compound	system	method	remark	¹⁷O quadrupole coupling C_Q (eQV_zz/h) [MHz]
amorphous In2O3	O atom (bonded to 4 In; to 3 In without the defect; 3.08 Å from the defect) at an O vacancy (charge 0; the missing O was bonded to 4 In; nearest metals In at 1.6 Å, In at 1.8 Å, In at 2.2 Å, In at 2.5 Å and In at 3.6 Å)	LAK on r2SCAN geometries	such values missed their lab check; a learned potential made the glass	2.80